Simulation summary

Formula & Symmetry & Method & Remark & Enthalpy of mixing ΔH_mix from the Amm2 end members WMoO6 and WCrO6 [meV per atom] \\
\hline
MoCrW2O12 & #25 & PBE0 & doubtful: it includes the strain energy of another functional's geometry & 23.12 \\